indium phosphide (InP) (space group F-43m), interstitial Li at the core of the 30° Shockley partial dislocation with In core atoms, Burgers vector 1/6⟨112⟩, line along ⟨110⟩, glide plane (111), core structure: glide set, with its core atoms paired along the line, one defect per 16.7 Å of line / HSE06 on r²SCAN geometries (remark: the same calculation in r2SCAN missed its lab check in Si; includes the potential of a charged line, which depends on the cell) / Eb to the dislocation (Eb > 0 attractive), EF − E_VBM = 0.83 eV: 0.33 eV / Eb to the dislocation (Eb > 0 attractive), EF − E_VBM = 1.33 eV: 0.33 eV
gallium arsenide (GaAs) (space group F-43m), manganese on the gallium site at the undissociated screw dislocation, Burgers vector 1/2⟨110⟩, line along ⟨110⟩, core structure: glide set, reconstructed with a double period, one defect per 16.0 Å of line / r²SCAN (remark: this method missed its lab check in Si) / Eb to the dislocation (Eb > 0 attractive), EF − E_VBM = 0.14 eV: 0.65 eV / Eb to the dislocation (Eb > 0 attractive), EF − E_VBM = 0.79 eV: 0.47 eV
silicon carbide (SiC) (space group F-43m), niobium on the silicon sublattice at the C-core 30° Shockley partial dislocation, Burgers vector 1/6⟨112⟩, line along ⟨110⟩, glide plane (111), core structure: glide set, with its core atoms paired along the line, one defect per 12.3 Å of line / dielectric-dependent r²SCAN hybrid on r²SCAN geometries (remark: the same calculation in r2SCAN missed its lab check in Si) / defect–dislocation binding energy for q = +1, positive for attraction: 0.96 eV
zinc selenide (ZnSe) (space group F-43m), sodium on the zinc site at the undissociated screw dislocation, 1/2⟨110⟩ Burgers vector, ⟨110⟩ line direction, most stable core configuration found, defect spacing 16.0 Å along the line / HSE06 on r²SCAN geometries (remark: the same calculation in r2SCAN missed its lab check in Si; the core shifts or is rebuilt, so it depends on the defects' spacing) / defect–dislocation binding energy for q = -1, positive for attraction: 0.97 eV
Si (space group Fd-3m), interstitial Cl at the perfect 60° dislocation, Burgers vector 1/2⟨110⟩, line along ⟨110⟩, glide plane (111), core structure: glide set, with a 5/7 ring and its core atoms paired along the line, one defect per 15.4 Å of line / HSE06 on r²SCAN geometries (remark: the same calculation in r2SCAN missed its lab check) / Eb to the dislocation (Eb > 0 attractive), EF − E_VBM = 0.23 eV: 2.45 eV / Eb to the dislocation (Eb > 0 attractive), EF − E_VBM = 0.73 eV: 2.45 eV
aluminum nitride (AlN) (space group P6₃mc), N-site C at a full basal ⟨a⟩ screw dislocation, Burgers vector 1/3⟨11-20⟩, line along ⟨11-20⟩, core structure: shuffle set, in the middle of a six-membered ring, one defect per 12.4 Å of line / r²SCAN (remark: this method missed its lab check in Si) / Eb to the dislocation (Eb > 0 attractive), EF − E_VBM = 0.28 eV: 3.04 eV / Eb to the dislocation (Eb > 0 attractive), EF − E_VBM = 4.6 eV: 0.75 eV
germanium (Ge) (space group Fd-3m), interstitial Co at the full screw dislocation core, Burgers vector 1/2⟨110⟩, line along ⟨110⟩, core structure: glide set, reconstructed with a double period, one defect per 16.1 Å of line / HSE06 on r²SCAN geometries (remark: the same calculation in r2SCAN missed its lab check in Si; an electronic state is unsure) / binding energy of the defect to the dislocation, positive for attraction, Fermi level 48% of the way from VBM to CBM, charge state 0 at the core vs +1 in the bulk: 0.21 eV / defect–dislocation binding energy for q = 0, positive for attraction: 0.76 eV
boron arsenide (BAs) (space group F-43m), iron on the boron sublattice at the As-core 90° Shockley partial dislocation, Burgers vector 1/6⟨112⟩, line along ⟨110⟩, glide plane (111), core structure: glide set, with the double-period reconstruction, one defect per 13.5 Å of line / r²SCAN (remark: this method missed its lab check in Si; the core shifts or is rebuilt, so it depends on the defects' spacing; the clean dislocation would itself be charged; includes the potential of a charged line, which depends on the cell; an electronic state is unsure) / binding energy of the defect to the dislocation, positive for attraction, Fermi level 46% of the way from VBM to CBM, charge state -2 at the core vs -1 in the bulk: 3.17 eV